rev-vdW-DF2//r2SCAN+rVV10 predicts that a neutral B atom on Ga's site in GaP(001) 2×2 surface under H coverage (1.18 nm² periodic cell with one H atom on every dimer) (remark: r2SCAN+rVV10 missed its lab check) has a segregation energy from the tenth atomic layer to the second atomic layer (negative if favourable) of -0.13 eV, a segregation energy from the tenth atomic layer to the fourth atomic layer (negative if favourable) of -0.44 eV, a segregation energy from the tenth atomic layer to the sixth atomic layer (negative if favourable) of -0.01 eV and a segregation energy from the tenth atomic layer to the eighth atomic layer (negative if favourable) of -0.12 eV.